Relaxed structures from a DFT study of CF2O adsorbed on Pt(111)

They can include metastable forms and reference structures, such as a clean host or a free molecule. Learned potentials proposed many of the starting structures, and made any amorphous part.

A slab (CF2OPt76), relaxed in rev-vdW-DF2 with the first 38 atoms held:
80
Lattice="12.1874 0 0 -6.0937 10.5546 0 0 0 22.5" pbc="T T F"
Pt 0 0 6
Pt 4.811 0.555 6
Pt 9.622 1.111 6
Pt 2.245 1.667 6
Pt 7.056 2.222 6
Pt -0.321 2.777 6
Pt 4.49 3.333 6
Pt 9.301 3.889 6
Pt 1.924 4.444 6
Pt 6.735 5 6
Pt -0.641 5.555 6
Pt 4.169 6.111 6
Pt -3.207 6.666 6
Pt 1.604 7.222 6
Pt 6.414 7.777 6
Pt -0.962 8.333 6
Pt 3.849 8.888 6
Pt -3.528 9.444 6
Pt 1.283 9.999 6
Pt 3.207 0.37 8.283
Pt 8.018 0.926 8.283
Pt 0.641 1.481 8.283
Pt 5.452 2.037 8.283
Pt 10.263 2.592 8.283
Pt 2.886 3.148 8.283
Pt 7.697 3.703 8.283
Pt 0.321 4.259 8.283
Pt 5.132 4.814 8.283
Pt -2.245 5.37 8.283
Pt 2.566 5.925 8.283
Pt 7.377 6.481 8.283
Pt 0 7.036 8.283
Pt 4.811 7.592 8.283
Pt -2.566 8.147 8.283
Pt 2.245 8.703 8.283
Pt -5.132 9.258 8.283
Pt -0.321 9.814 8.283
Pt 4.49 10.369 8.283
Pt 1.606 0.184 10.543
Pt 6.419 0.738 10.542
Pt 11.228 1.295 10.543
Pt 3.852 1.85 10.543
Pt 8.663 2.405 10.543
Pt 1.285 2.961 10.543
Pt 6.097 3.515 10.544
Pt -1.28 4.072 10.544
Pt 3.531 4.627 10.544
Pt 8.341 5.182 10.543
Pt 0.965 5.739 10.544
Pt 5.776 6.293 10.543
Pt -1.601 6.849 10.543
Pt 3.211 7.404 10.543
Pt -4.167 7.96 10.543
Pt 0.646 8.516 10.542
Pt 5.455 9.071 10.543
Pt -1.921 9.627 10.543
Pt 2.89 10.182 10.544
Pt 0.007 0.009 12.836
Pt 4.821 0.566 12.834
Pt 9.63 1.12 12.837
Pt 2.254 1.676 12.836
Pt 7.065 2.23 12.838
Pt -0.312 2.786 12.837
Pt 4.499 3.341 12.838
Pt 9.309 3.896 12.837
Pt 1.933 4.453 12.837
Pt 6.744 5.008 12.837
Pt -0.633 5.563 12.838
Pt 4.177 6.119 12.837
Pt -3.198 6.673 12.836
Pt 1.612 7.23 12.838
Pt 6.422 7.785 12.836
Pt -0.952 8.339 12.834
Pt 3.856 8.896 12.837
Pt -3.522 9.452 12.834
Pt 1.291 10.007 12.838
O -3.336 9.404 16.013
C -2.185 9.579 16.216
F 4.511 0.201 16.343
F -1.263 8.634 16.362

A slab (CF2OPt76), relaxed in rev-vdW-DF2 with the first 38 atoms held:
80
Lattice="12.1874 0 0 -6.0937 10.5546 0 0 0 22.5" pbc="T T F"
Pt 0 0 6
Pt 4.811 0.555 6
Pt 9.622 1.111 6
Pt 2.245 1.667 6
Pt 7.056 2.222 6
Pt -0.321 2.777 6
Pt 4.49 3.333 6
Pt 9.301 3.889 6
Pt 1.924 4.444 6
Pt 6.735 5 6
Pt -0.641 5.555 6
Pt 4.169 6.111 6
Pt -3.207 6.666 6
Pt 1.604 7.222 6
Pt 6.414 7.777 6
Pt -0.962 8.333 6
Pt 3.849 8.888 6
Pt -3.528 9.444 6
Pt 1.283 9.999 6
Pt 3.207 0.37 8.283
Pt 8.018 0.926 8.283
Pt 0.641 1.481 8.283
Pt 5.452 2.037 8.283
Pt 10.263 2.592 8.283
Pt 2.886 3.148 8.283
Pt 7.697 3.703 8.283
Pt 0.321 4.259 8.283
Pt 5.132 4.814 8.283
Pt -2.245 5.37 8.283
Pt 2.566 5.925 8.283
Pt 7.377 6.481 8.283
Pt 0 7.036 8.283
Pt 4.811 7.592 8.283
Pt -2.566 8.147 8.283
Pt 2.245 8.703 8.283
Pt -5.132 9.258 8.283
Pt -0.321 9.814 8.283
Pt 4.49 10.369 8.283
Pt 1.607 0.183 10.544
Pt 6.417 0.738 10.544
Pt 11.228 1.293 10.543
Pt 3.852 1.85 10.543
Pt 8.662 2.403 10.542
Pt 1.286 2.96 10.543
Pt 6.098 3.516 10.544
Pt -1.279 4.071 10.543
Pt 3.532 4.627 10.543
Pt 8.342 5.182 10.543
Pt 0.966 5.738 10.542
Pt 5.777 6.293 10.544
Pt -1.6 6.849 10.543
Pt 3.212 7.404 10.543
Pt -4.167 7.961 10.542
Pt 0.645 8.516 10.543
Pt 5.456 9.071 10.543
Pt -1.921 9.627 10.543
Pt 2.89 10.181 10.543
Pt 0.009 0.008 12.837
Pt 4.82 0.564 12.837
Pt 9.631 1.119 12.837
Pt 2.255 1.674 12.837
Pt 7.065 2.23 12.838
Pt -0.311 2.784 12.837
Pt 4.5 3.341 12.837
Pt 9.308 3.895 12.833
Pt 1.935 4.451 12.836
Pt 6.744 5.008 12.839
Pt -0.63 5.563 12.834
Pt 4.179 6.118 12.837
Pt -3.201 6.675 12.834
Pt 1.614 7.231 12.836
Pt 6.423 7.785 12.838
Pt -0.953 8.342 12.837
Pt 3.858 8.896 12.837
Pt -3.519 9.451 12.837
Pt 1.292 10.007 12.837
O -0.816 5.508 16.014
C -1.976 5.405 16.215
F 9.538 4.268 16.35
F -2.84 6.406 16.347

A slab (CF2OPt76), relaxed in rev-vdW-DF2 with the first 38 atoms held:
80
Lattice="12.1874 0 0 -6.0937 10.5546 0 0 0 22.5" pbc="T T F"
Pt 0 0 6
Pt 4.811 0.555 6
Pt 9.622 1.111 6
Pt 2.245 1.667 6
Pt 7.056 2.222 6
Pt -0.321 2.777 6
Pt 4.49 3.333 6
Pt 9.301 3.889 6
Pt 1.924 4.444 6
Pt 6.735 5 6
Pt -0.641 5.555 6
Pt 4.169 6.111 6
Pt -3.207 6.666 6
Pt 1.604 7.222 6
Pt 6.414 7.777 6
Pt -0.962 8.333 6
Pt 3.849 8.888 6
Pt -3.528 9.444 6
Pt 1.283 9.999 6
Pt 3.207 0.37 8.283
Pt 8.018 0.926 8.283
Pt 0.641 1.481 8.283
Pt 5.452 2.037 8.283
Pt 10.263 2.592 8.283
Pt 2.886 3.148 8.283
Pt 7.697 3.703 8.283
Pt 0.321 4.259 8.283
Pt 5.132 4.814 8.283
Pt -2.245 5.37 8.283
Pt 2.566 5.925 8.283
Pt 7.377 6.481 8.283
Pt 0 7.036 8.283
Pt 4.811 7.592 8.283
Pt -2.566 8.147 8.283
Pt 2.245 8.703 8.283
Pt -5.132 9.258 8.283
Pt -0.321 9.814 8.283
Pt 4.49 10.369 8.283
Pt 1.615 0.171 10.534
Pt 11.24 1.29 10.531
Pt 3.876 1.832 10.54
Pt 8.665 2.41 10.53
Pt 1.301 2.947 10.537
Pt 6.106 3.506 10.537
Pt -1.27 4.069 10.539
Pt 3.542 4.614 10.536
Pt 8.347 5.185 10.538
Pt 0.975 5.728 10.525
Pt 5.782 6.29 10.539
Pt -1.589 6.849 10.538
Pt -4.167 7.961 10.536
Pt -1.909 9.621 10.543
Pt 6.445 0.712 10.582
Pt 3.22 7.406 10.556
Pt 0.66 8.525 10.562
Pt 5.42 9.065 10.604
Pt 2.885 10.184 10.552
Pt 0.059 0.014 12.83
Pt 4.854 0.546 12.85
Pt 9.669 1.157 12.791
Pt 2.286 1.661 12.832
Pt 7.083 2.228 12.832
Pt -0.28 2.783 12.832
Pt 4.522 3.318 12.834
Pt 9.328 3.899 12.831
Pt 1.956 4.426 12.831
Pt 6.762 4.998 12.835
Pt -0.623 5.55 12.832
Pt 4.2 6.085 12.821
Pt -3.181 6.662 12.833
Pt 1.606 7.167 12.795
Pt 6.463 7.762 12.836
Pt -0.941 8.323 12.833
Pt -3.49 9.441 12.835
Pt 3.888 8.901 12.911
Pt 1.327 9.991 12.997
O 3.233 9.099 14.873
C 2.046 9.657 14.932
F 8.144 0.31 15.599
F 1.126 8.885 15.607

A slab (CF2OPt76), relaxed in rev-vdW-DF2 with the first 38 atoms held:
80
Lattice="12.1874 0 0 -6.0937 10.5546 0 0 0 22.5" pbc="T T F"
Pt 0 0 6
Pt 4.811 0.555 6
Pt 9.622 1.111 6
Pt 2.245 1.667 6
Pt 7.056 2.222 6
Pt -0.321 2.777 6
Pt 4.49 3.333 6
Pt 9.301 3.889 6
Pt 1.924 4.444 6
Pt 6.735 5 6
Pt -0.641 5.555 6
Pt 4.169 6.111 6
Pt -3.207 6.666 6
Pt 1.604 7.222 6
Pt 6.414 7.777 6
Pt -0.962 8.333 6
Pt 3.849 8.888 6
Pt -3.528 9.444 6
Pt 1.283 9.999 6
Pt 3.207 0.37 8.283
Pt 8.018 0.926 8.283
Pt 0.641 1.481 8.283
Pt 5.452 2.037 8.283
Pt 10.263 2.592 8.283
Pt 2.886 3.148 8.283
Pt 7.697 3.703 8.283
Pt 0.321 4.259 8.283
Pt 5.132 4.814 8.283
Pt -2.245 5.37 8.283
Pt 2.566 5.925 8.283
Pt 7.377 6.481 8.283
Pt 0 7.036 8.283
Pt 4.811 7.592 8.283
Pt -2.566 8.147 8.283
Pt 2.245 8.703 8.283
Pt -5.132 9.258 8.283
Pt -0.321 9.814 8.283
Pt 4.49 10.369 8.283
Pt 1.607 0.184 10.543
Pt 6.418 0.739 10.542
Pt 11.229 1.294 10.543
Pt 3.851 1.851 10.542
Pt 8.663 2.404 10.544
Pt 1.286 2.961 10.544
Pt 6.097 3.516 10.544
Pt -1.28 4.071 10.543
Pt 3.532 4.627 10.544
Pt 8.342 5.182 10.543
Pt 0.966 5.738 10.543
Pt 5.777 6.293 10.543
Pt -1.6 6.849 10.542
Pt 3.212 7.405 10.543
Pt -4.166 7.96 10.543
Pt 0.645 8.515 10.543
Pt 5.456 9.071 10.543
Pt -1.921 9.627 10.543
Pt 2.891 10.182 10.542
Pt 0.009 0.008 12.837
Pt 4.82 0.567 12.834
Pt 9.631 1.12 12.838
Pt 2.255 1.675 12.837
Pt 7.065 2.23 12.839
Pt -0.311 2.785 12.837
Pt 4.499 3.341 12.838
Pt 9.31 3.896 12.837
Pt 1.934 4.452 12.837
Pt 6.744 5.008 12.837
Pt -0.632 5.562 12.836
Pt 4.179 6.119 12.837
Pt -3.199 6.674 12.836
Pt 1.614 7.229 12.837
Pt 6.423 7.785 12.837
Pt -0.954 8.338 12.834
Pt 3.858 8.897 12.837
Pt -3.52 9.452 12.837
Pt 1.294 10.009 12.834
O -0.928 8.48 16.016
C -0.554 9.582 16.22
F 4.771 0.102 16.359
F 0.71 9.968 16.352

A slab (CF2OPt76), relaxed in rev-vdW-DF2 with the first 38 atoms held:
80
Lattice="12.1874 0 0 -6.0937 10.5546 0 0 0 22.5" pbc="T T F"
Pt 0 0 6
Pt 4.811 0.555 6
Pt 9.622 1.111 6
Pt 2.245 1.667 6
Pt 7.056 2.222 6
Pt -0.321 2.777 6
Pt 4.49 3.333 6
Pt 9.301 3.889 6
Pt 1.924 4.444 6
Pt 6.735 5 6
Pt -0.641 5.555 6
Pt 4.169 6.111 6
Pt -3.207 6.666 6
Pt 1.604 7.222 6
Pt 6.414 7.777 6
Pt -0.962 8.333 6
Pt 3.849 8.888 6
Pt -3.528 9.444 6
Pt 1.283 9.999 6
Pt 3.207 0.37 8.283
Pt 8.018 0.926 8.283
Pt 0.641 1.481 8.283
Pt 5.452 2.037 8.283
Pt 10.263 2.592 8.283
Pt 2.886 3.148 8.283
Pt 7.697 3.703 8.283
Pt 0.321 4.259 8.283
Pt 5.132 4.814 8.283
Pt -2.245 5.37 8.283
Pt 2.566 5.925 8.283
Pt 7.377 6.481 8.283
Pt 0 7.036 8.283
Pt 4.811 7.592 8.283
Pt -2.566 8.147 8.283
Pt 2.245 8.703 8.283
Pt -5.132 9.258 8.283
Pt -0.321 9.814 8.283
Pt 4.49 10.369 8.283
Pt 1.609 0.21 10.537
Pt 11.233 1.32 10.534
Pt 3.858 1.869 10.538
Pt 1.286 2.989 10.536
Pt 3.541 4.648 10.537
Pt 8.349 5.203 10.537
Pt 0.975 5.757 10.532
Pt -1.582 6.873 10.531
Pt 3.232 7.422 10.536
Pt -4.163 7.989 10.531
Pt 0.659 8.542 10.534
Pt 5.462 9.088 10.536
Pt -1.909 9.653 10.535
Pt 2.898 10.2 10.538
Pt 6.435 0.775 10.57
Pt 8.657 2.423 10.56
Pt 6.113 3.523 10.56
Pt -1.309 4.09 10.598
Pt 5.807 6.281 10.597
Pt 0.033 0.062 12.837
Pt 4.819 0.596 12.839
Pt 9.67 1.149 12.809
Pt 2.267 1.726 12.834
Pt -0.262 2.822 12.845
Pt 4.492 3.391 12.809
Pt 1.95 4.507 12.84
Pt -0.571 5.642 12.844
Pt 4.172 6.181 12.848
Pt -3.156 6.779 12.791
Pt 1.644 7.276 12.833
Pt 6.44 7.886 12.846
Pt -0.924 8.394 12.832
Pt 3.878 8.944 12.841
Pt -3.5 9.519 12.834
Pt 1.313 10.022 12.839
Pt 7.048 2.187 12.928
Pt 9.406 3.987 12.858
Pt 6.739 5.141 12.859
O 7.931 4.24 14.527
C 7.401 3.01 14.767
F 8.263 2.257 15.515
F 6.26 3.119 15.512
